| formula | system | functional | remark | shortest V-Cl bond distance [Å] | maximum bond distance r_max(V–Cl) [Å] | length of the shortest bond from vanadium to surface oxygen [Å] | max. V-O bond length (adsorbate-substrate) [Å] | Δz above the uppermost heavy atom of the adsorbate-free surface [Å] |
|---|---|---|---|---|---|---|---|---|
| α-cristobalite SiO2(101) with 4.9 single silanols per nm² | V atom (in Cl3V; bonded to 3 Cl, and to 2 O of the surface) of the adsorbed product of the step O-H* + VCl4 → O-VCl3* + HCl, coverage 0.61 per nm² | r²SCAN+rVV10 | the product may have lower forms | 2.19 | 2.22 | 1.73 | 2.26 | 1.1 |